DFT results

## rhombohedral ZrOS (space group R-3m)
r2SCAN+rVV10 results
net magnetic moment: 0.00 μB per atom

## tetragonal KInTe2 (space group I-4m2)
r2SCAN+rVV10 results
net magnetic moment: 0.00 μB per atom

## tetragonal ReF5 (space group I4/m)
r2SCAN results
net magnetic moment: 0.00 μB per atom

## monoclinic CuCo(CN)2 (space group Cc)
r2SCAN results
net magnetic moment: 0.00 μB per atom